Simulation summary

Calculations on the (001) surface of KIrPtSi2 (No. 119) with r2SCAN yield a work function φ of 1.85 eV.